DFT results

DFT (r2SCAN) gives the Σ43 (335)[1-10] symmetric tilt grain boundary in CsCl-type RuAl a nearest-neighbor Al-Al distance (shortest) of 2.66 Å, a minimum Al-Ru distance of 2.40 Å and a nearest-neighbor Ru-Ru distance (shortest) of 2.30 Å.
DFT (r2SCAN) predicts that the Σ61 (650)[001] symmetric tilt grain boundary in fcc Al has a nearest-neighbor Al-Al distance (shortest) of 2.54 Å.
DFT (r2SCAN) predicts that the Σ27 (115)[1-10] symmetric tilt grain boundary in L12 Al3Sc has a nearest-neighbor Al-Al distance (shortest) of 2.71 Å, a minimum Al-Sc distance of 2.78 Å and a nearest-neighbor Sc-Sc distance (shortest) of 3.02 Å.
DFT (r2SCAN) gives the Σ3 (110)/(114)[1-10] asymmetric tilt grain boundary of CsCl-structured RhAl a nearest-neighbor Al-Al distance (shortest) of 2.75 Å, a minimum Al-Rh distance of 2.43 Å and a nearest-neighbor Rh-Rh distance (shortest) of 2.86 Å.
DFT (r2SCAN) gives the Σ5 (310)[001] symmetric tilt grain boundary in CsCl-type NiAl a nearest-neighbor Al-Al distance (shortest) of 2.55 Å, a minimum Al-Ni distance of 2.41 Å and a nearest-neighbor Ni-Ni distance (shortest) of 2.36 Å.